DFT results

| Compound | Space group | Case | Functional | Remark | Result |
|---|---|---|---|---|---|
| Co15Zn8LuS32 | R-3m | - | HSEsol | - | volume 15.6 Å³/atom |
| calcium orthotellurate | Ia-3 | - | r2SCAN, harmonic | - | lowest optical phonon at Γ (negative if imaginary) by r2SCAN 123 cm⁻¹; highest phonon at Γ without the LO shift by r2SCAN 690 cm⁻¹; lowest phonon among the waves that double the cell (negative if imaginary) by r2SCAN 81 cm⁻¹; most imaginary phonon (negative, or 0 if there is none) by r2SCAN 0 cm⁻¹; top of the phonon spectrum by r2SCAN 698 cm⁻¹; mean phonon frequency by r2SCAN 354 cm⁻¹ |
| Th3CO4 | R-3m | (10-17) surface plane | r2SCAN | - | surface energy 1.12 J/m2 |
| Mn2NbTiSi2 | Pmn2_1 | - | r2SCAN | - | net magnetic moment 0.75 μB/atom |
| GeB2O4 | Ama2 | - | r2SCAN | - | shear modulus 103 GPa; Young's modulus 252 GPa |
| Hf11N15 | C2/m | (10-3) surface plane | r2SCAN | - | work function 5.08 eV |
| Zr3V2Si3C | P63/mcm | (10-10) surface | PBEsol | - | surface energy 2.22 J/m2 |
| HoGeTe3 | R-3 | - | r2SCAN+rVV10 | 4f moments left out | net magnetic moment 0.00 μB/atom |